Calculated properties

Σ99 (7 7 10)[1-10] symmetric tilt grain boundary in bcc Mo
functional: RPBE
remark: not checked against measurements
work of separation: 3.93 J/m²

IrI₂ on Al/Ir-terminated IrAl(110)
functional: rev-vdW-DF2
net Bader charge on the adsorbate: -1.17 e
work function change on adsorption (one adsorbate per 1.02 nm²): -0.25 eV
highest harmonic wavenumber of the adsorbate: 197 cm-1

a-Si₃N₄ with 4.3 NH₂/nm² and 4.3 NH/nm², (cyclopentadienyl)tris(dimethylamido)hafnium adsorbed on a full inhibitor layer of benzenethiol (bound by PhSH + NH2* → C6H5S* + NH3; 3.4 per nm²), 1.16 nm² cell, gas at 10 Pa
functional: transition-state theory on r2SCAN+rVV10
remark: not checked against measurements; one patch of a glass that a learned potential made; the slab has a lower form; with estimated vibrations
log10 of the equilibrium fractional coverage by the intact molecule, ignoring reactions (250 °C): -9.1

monoclinic (P21/c) Hf₀.₅Zr₀.₅O₂ where Nb occupies 6.25% of the cation sites and N occupies 3.12% of the anion sites, stress-free, one quasi-random Hf15Zr15Nb2O62N2 cell
functional: DFT (LDA)
remark: not checked against measurements
energy relative to the polar Pca21 phase: -51.8 meV per formula unit